First-principles data

[PBEsol] monoclinic Ba2BiTaO6: min. NN distance for Bi = 2.337 Å